[r²SCAN] Sc6Cu5Ga (space group Cmmm): E_f = -0.34 eV per atom
[r2SCAN+rVV10] La6BiAs5 (space group C2/m): E_f = -1.72 eV per atom
[r²SCAN] orthorhombic BiCuHfS4 (space group #74): E_f = -0.96 eV per atom
[r²SCAN] AgZnF3 (space group Cmcm): E_f = -1.97 eV per atom
[r²SCAN] rhombohedral Pd7P3 (space group #148): E_f = -0.50 eV per atom
[r²SCAN] triclinic Y2Ge2O7 (yttrium digermanate) (space group #2): E_f = -2.82 eV per atom
[r2SCAN+U] rhombohedral Na3MnGa3O8 (space group #166): E_f = -2.09 eV per atom
[r2SCAN+rVV10] C16H20Mo6N6NiO22 (space group P-1): E_f = -0.88 eV per atom
[r2SCAN+rVV10] trigonal NaTlZrCl6 (space group #163): E_f = -1.97 eV per atom
[r2SCAN+U] rhombohedral CeMn2GaO6 (space group #146): E_f = -2.46 eV per atom
[r²SCAN] PtCuAu (space group I4mm): E_f = -0.08 eV per atom
[r²SCAN] orthorhombic Pt4AgZn8 (space group #25): E_f = -0.38 eV per atom
[r²SCAN] tetragonal Th5BS4 (space group #87): E_f = -1.74 eV per atom
[r2SCAN+rVV10] monoclinic Tl3MnNp2Te6 (space group #12): E_f = -0.79 eV per atom
[r2SCAN+U] VAs3O9 (space group Cc): E_f = -1.57 eV per atom
[r2SCAN+rVV10] monoclinic SbHSF10 (space group #14): E_f = -2.12 eV per atom